1. the aqueous cleavage of the Hf-O bond of Hf(OH)3-OZr(OH)3 (a cluster model of doped or mixed HfO2) by HF, 3 further explicit waters, etchant at 1 mol/L, a path on which the metal first binds the new group: PBE0-D3(BJ)/SMD//B3LYP-D4 (remark: this method missed its lab check; the metal has fewer neighbors than in many solids, so may react far more easily than its film; the metal may hold too few waters; ωB97M-V's barriers on metals are below measured ones; forms with a further bridge, which can be much lower, were left out) effective activation Gibbs energy at 25 °C (maximum rise above the lowest preceding minimum, reactants included) 44.6 kJ/mol, log10 of the Eyring rate constant per bond (s⁻¹) at 25 °C and 1 M etchant 5.0